Computed values

Compound, System, Method, Remark, log10(k_−1/s⁻¹) for the reverse step at 250 °C
"SiOCH, modeled as methylated amorphous SiO₂ with 2.8 Si-CH₃ and 1.4 OH per nm²", "reaction [C5H9N2]* + RuO4 → [C5H9N2]O2RuO2* at a full inhibitor layer of 1,3-dimethylimidazol-2-ylidene (bound by IMe + H* → C5H9N2*; 0.7 per nm²), 1.45 nm² surface unit cell, gas-phase pressure of 10 Pa", transition-state theory on rev-vdW-DF2//r2SCAN+rVV10, "not checked against measurements; a product has no bond to the surface, and might desorb; an unconfirmed saddle; one patch of a glass that a learned potential made; the slab may have a lower form; with estimated vibrations", 3.6